Calculated properties

Crystal & Space group & Case & Method & Remark & Result \\
\hline
InGaZnO4 & P2/m, #10 & vanadium-for-Ga substitution, with its cations ordered, net spin 0 μB at charge +2 and 1 μB at charge +1 & DD-r2SCAN + one-dimensional multiphonon theory with HSE06 coupling & depends on where the coupling is taken; such values missed their lab check badly, and real capture can be far faster & direct multiphonon hole capture cross-section at 300 K, charge state +1 6.5e-22 cm² \\
amorphous indium gallium oxide with an atomic In:Ga ratio of 1:5 & - & Ga atom (bonded to 4 O; 2.70 Å from the defect) at interstitial H (charge +1; as a hydroxyl; nearest metals Ga at 2.5 Å, Ga at 2.5 Å, Ga at 2.7 Å, Ga at 2.8 Å and Ga at 3.1 Å) & r2SCAN & such values missed their lab check; a learned potential made the glass & nuclear quadrupole coupling constant C_Q of ⁷¹Ga -16.7 MHz; quadrupolar asymmetry parameter η_Q 0.34 \\
aqueous acid attack by H3O⁺ on cluster-modeled GaP (Ga(OH)2(H2O)-PH2) with hydrolytic Ga-P bond rupture & - & 4 further explicit waters, etchant at 1 mol/L, hydrolysis & PBE0-D3(BJ)/SMD//B3LYP-D4 & this method missed its lab check; the change with temperature is unreliable; the metal has fewer neighbors than in many solids, so may react far more easily than its film; the metal may hold too few waters; ωB97M-V's barriers on metals are below measured ones & log10 of the reaction rate per bond in 1/s from the Eyring equation at 80 °C with 1 M etchant 4.3; log10 of the reaction rate per bond in 1/s from the Eyring equation at 160 °C with 1 M etchant 5.9 \\
chlorinated m-HfO2(-111) with 9.2 Cl/nm² & - & reaction Hf* + 4 Cl* + pyridine(g) → Hf vacancy + HfCl4(py)(g) (py = pyridine) at a top Hf atom (originally bonded to 4 O and 3 Cl), 1.31 nm² cell & r2SCAN+rVV10 & not checked against measurements; includes the strain of a crowded layer; may include a rearrangement of the surface & ΔE_rxn per atom removed (overall reaction) 0.47 eV \\
the gas-phase dissociation BMe(NMe2) → B(NMe2) + CH3 & - & - & B2GP-PLYP-D3(BJ)//ωB97X-D3(BJ) & not checked against measurements & bond dissociation energy D_0 2.91 eV \\
methylated a-SiO2 (SiOCH model) with 2.8 Si-CH3 and 1.4 OH per nm² & - & reaction RuCpEt(CO)2 → Ru(C5H5)Et(CO)* + CO (RuCpEt(CO)2 = dicarbonyl(cyclopentadienyl)(ethyl)ruthenium) at a full inhibitor layer of bis(dimethylamino)dimethylsilane (bound by SiMe2(NMe2)2 + H* → SiC4H12N* + C2H7N; 0.7 per nm²), 1.45 nm² cell, gas at 10 Pa & transition-state theory on r2SCAN+rVV10 & not checked against measurements; from a constrained structure, not a true saddle; one patch of a glass that a learned potential made; the slab may have a lower form; with estimated vibrations & log10 of net reaction events per site per second at 150 °C, disregarding competing reactions -29.3; log10 of net reaction events per site per second at 250 °C, disregarding competing reactions -24.0; log10 of net reaction events per site per second at 350 °C, disregarding competing reactions -20.4 \\
In-Ga-Zn oxide (amorphous, 5:1:6 metal atomic ratio) & - & In atom (neighbours O at 2.03, 2.13, 2.22 and 2.24 Å; H at 1.85 Å; nearest metal Ga at 2.85 Å; 1.85 Å from the defect) at an O vacancy holding one H (charge -1; as H on metal; the missing O was bonded to 1 In, 1 Ga and 2 Zn; nearest metals Zn at 2.0 Å, In at 2.1 Å, Zn at 2.3 Å, Ga at 2.4 Å and Zn at 2.9 Å) & r2SCAN ΔSCF & not checked against measurements; a learned potential made the glass; it may ionize in a larger cell; metals trap two of the electrons, and in HSE06 such forms are almost never as stable as charge +1; without the cell's charged background, about 0.2 eV higher per unit of positive charge & In 3d BE shift vs. mean In BE of the defect-free film -0.17 eV \\
bare Ru(0001) versus methylated amorphous SiO2 (a model of SiOCH), with 2.8 Si-CH3 and 1.4 OH per nm² & - & initial uptake of tricarbonyl(1,3-cyclohexadiene)ruthenium after the inhibitor acetylacetone (enol) (100 Pa; a full layer wherever it stays), precursor at 10 Pa & transition-state theory on rev-vdW-DF2//r2SCAN+rVV10 (no better than guessing on published processes) & this method missed its lab check on sticking probabilities; first steps on ideal surfaces, not a film's selectivity; one patch of a glass that a learned potential made; the limits are for a further step that takes 1 s or no time; the slab may have a lower form; this approach missed its lab check on selectivity; uptake on Ru(0001) is rough & log10 uptake-rate ratio, Ru(0001) over SiOCH, at 150 °C (lower bound) -1.3; log10 uptake-rate ratio, Ru(0001) over SiOCH, at 250 °C (lower bound) -1.0; log10 uptake-rate ratio, Ru(0001) over SiOCH, at 350 °C (lower bound) -0.7; upper end of the range of log10(rate on Ru(0001) / rate on SiOCH) for uptake at 150 °C 1.1; upper end of the range of log10(rate on Ru(0001) / rate on SiOCH) for uptake at 250 °C 0.8; upper end of the range of log10(rate on Ru(0001) / rate on SiOCH) for uptake at 350 °C 0.6 \\